DFT results

Calculations on an In atom (neighbours O at 2.00, 2.03, 2.15 and 2.20 Å; nearest metal Zn at 3.11 Å; 2.33 Å from the defect) at an O vacancy (charge +2; the missing O was bonded to 1 In, 1 Ga and 1 Zn; nearest metals In at 2.3 Å, Zn at 2.4 Å, Ga at 2.8 Å, In at 3.1 Å and Ga at 3.4 Å) in low-density amorphous structure of InGaZnO4 at 5.24 grams per cubic centimetre with DFT-r2SCAN (remark: not checked against measurements; a learned potential made the glass; without the cell's charged background, about 0.2 eV higher per unit of positive charge; with the core hole its sign may differ) yield an initial-state contribution to the In 1s binding energy shift from the average over In atoms in the defect-free film of 1.24 eV and an In 1s binding energy shift in the initial-state approximation, relative to the same atom without the defect of 1.16 eV.